First-principles data

Crystal	Space group	Case	Method	Remark	Result
InGaZnO4	P2/m	vacancy of Zn next to a vacancy of Zn, Ga and Zn ordered in rows, charge -1, spin 1/2, about C1 symmetry	DD-PBE0 on HSE06 geometries	-	net spin on all the Ga atoms 0.00 electrons; net spin on all the In atoms 0.00 electrons; net spin on all the O atoms 1.00 electrons; net spin on all the Zn atoms 0.00 electrons
β-gallium sesquioxide	C2/m, monoclinic	Ga vacancy (V(Ga)), defect charge -2, S = 1/2, Ga position (4 × O, d_avg = 1.84 Å), ~Cs point symmetry	DD-PBE0 on HSE06 geometries	the state is in doubt	net spin on all the Ga atoms -0.02 electrons; net spin on all the O atoms 1.02 electrons